| formula | space group | system | method | remark | result | measured |
|---|---|---|---|---|---|---|
| Pt₂PdSe₆ | P3̄1m, #162 | - | r²SCAN+D3(BJ) | - | theoretical density 8.805 g/cm³; mean nearest-neighbour (NN) spacing 2.513 Å; cell length a 6.487 Å; unit cell dimension c 5.022 Å; average distance from Se to its 3 nearest neighbors 2.517 Å | - |
| La₃GaO₆ | Cmc2₁, #36 | - | DD-r²SCANH | - | computed largest energy gap near the Fermi level 6.535 eV; computed E_LUMO − E_HOMO 6.535 eV | - |
| BaCdOS | P6₃mc, #186 | - | SevenNet-0+D3(BJ) (machine-learned potential) | - | mean atomic volume 24 Å3/atom | - |
| Ag₂HgGeSSe₃ | Cm, #8 | (0 1 0) slab, 12.4 Å thin film | DFT-r2SCAN | - | E_vac − E_CBM 5.0 eV | - |
| Ba₂Sr₆Ca | C2/m, #12 | - | PET-OMat-S (machine-learned potential) | - | mean atomic volume 55 Å3/atom | - |
| AgI | P6₃mc, #186 | neutral missing I atom (site 2 of 2), 32 atoms per supercell | DSH | doubtful | computed largest energy gap near the Fermi level 1.086 eV; net spin magnetisation per cell 0.500 Bohr magnetons; highest spin magnetic moment among all atomic sites 0.069 Bohr magnetons | undoped AgI (cubic): band gap = 2.8 eV |
| NbRu₃ | - | thin (0001)-oriented layer, ~9 Å thick, outermost Ru replaced by Pt | DFT-HSE06 | - | computed E_gap 0.0 eV | - |
| VO₂ | I4/m, #87 | (1 0 0) slab, 5.0 Å thin film | SOGGA | - | net magnetization 0.3 μB per atom | - |